{"formula": "amorphous oxide of Ga and Zn in the atomic ratio 1:1", "case": "O atom (bonded to 2 Ga and 1 Zn; 2.55 Å from the defect) at interstitial H (charge +1; as a hydroxyl; nearest metals Ga at 2.3 Å, Ga at 2.3 Å, Zn at 2.4 Å, Ga at 2.7 Å and Zn at 3.0 Å)", "xc": "LAK on r2SCAN geometries", "remark": "such values missed their lab check; a learned potential made the glass; includes a lasting rearrangement of the glass", "¹⁷O quadrupolar coupling constant C_Q [MHz]": 2.64}
{"formula": "InGaZnO4 with an amorphous structure", "case": "O atom (bonded to 2 In and 1 Ga; 3.30 Å from the defect) at an O vacancy with one H 4.1 Å away (charge -1; as H on metal; the missing O was bonded to 2 Ga and 1 Zn; the metals nearest to the vacant site are In at 2.0 Å, In at 2.1 Å, In at 2.4 Å, Ga at 2.8 Å and Ga at 3.5 Å)", "xc": "r²SCAN", "remark": "such values missed their lab check; a learned potential made the glass; it may ionize in a larger cell; metals trap two of the electrons, and in HSE06 such forms are almost never as stable as charge +1", "¹⁷O quadrupolar coupling constant C_Q [MHz]": 5.30, "EFG asymmetry parameter η": 0.37}
{"formula": "amorphous oxide of Ga and Zn in the atomic ratio 5:1", "case": "O atom (bonded to 3 Ga at 1.89 to 1.96 Å) (the lower in coupling of 2 such), non-defective cell, melt-quench realization 4", "xc": "r2SCAN with semicore states", "remark": "such values missed their lab check; a learned potential made the glass", "¹⁷O quadrupolar coupling constant C_Q [MHz]": 4.08}
{"formula": "In2O3 with an amorphous structure", "case": "O atom (bonded to 4 In; 2.87 Å from the defect) at an O vacancy (charge +2; the missing O was bonded to 4 In; nearest metals In at 2.2 Å, In at 2.6 Å, In at 2.7 Å, In at 2.8 Å and In at 3.6 Å)", "xc": "r²SCAN", "remark": "such values missed their lab check; a learned potential made the glass; includes a lasting rearrangement of the glass; the sign means little, as η is near 1", "¹⁷O quadrupolar coupling constant C_Q [MHz]": 1.13, "EFG asymmetry parameter η": 0.97}
{"formula": "amorphous phase of In-Ga-Zn-O with 3:1:2 cation stoichiometry", "case": "O atom (bonded to 2 In and 1 Ga; 3.97 Å from the defect) at an O vacancy with one H 2.3 Å away (charge -1; as H on metal; the missing O was bonded to 3 In and 1 Ga; the metals nearest to the vacant site are Ga at 1.8 Å, In at 2.1 Å, In at 2.3 Å, In at 2.7 Å and Zn at 3.0 Å)", "xc": "LAK on r2SCAN geometries", "remark": "such values missed their lab check; a learned potential made the glass; the structure isn't a minimum in HSE06; it may ionize in a larger cell; metals trap two of the electrons, and in HSE06 such forms are almost never as stable as charge +1", "¹⁷O quadrupolar coupling constant C_Q [MHz]": 4.52}
{"formula": "amorphous oxide of Ga and Zn in the atomic ratio 2:1", "case": "O atom (bonded to 2 Ga and 1 Zn; 3.71 Å from the defect) at an O vacancy (charge 0; the missing O was bonded to 2 Ga and 1 Zn; nearest metals Ga at 1.5 Å, Ga at 1.6 Å, Zn at 3.3 Å, Ga at 3.3 Å and Ga at 3.5 Å)", "xc": "HSE06 on r2SCAN geometries", "remark": "such values missed their lab check; a learned potential made the glass", "¹⁷O quadrupolar coupling constant C_Q [MHz]": 5.62}
{"formula": "amorphous phase of In-Ga-Zn-O with 5:1:3 cation stoichiometry", "case": "O atom (bonded to 4 In at 2.14 to 2.29 Å), non-defective cell, melt-quench realization 5", "xc": "r2SCAN with semicore states", "remark": "such values missed their lab check; a learned potential made the glass; the sign means little, as η is near 1", "¹⁷O quadrupolar coupling constant C_Q [MHz]": 3.77}
{"formula": "amorphous oxide of In and Ga in the atomic ratio 1:2", "case": "O atom (bonded to 2 In and 1 Ga at 1.85 to 2.24 Å), non-defective cell, melt-quench realization 4", "xc": "LAK on r2SCAN geometries", "remark": "such values missed their lab check; a learned potential made the glass; the sign means little, as η is near 1", "¹⁷O quadrupolar coupling constant C_Q [MHz]": 3.22}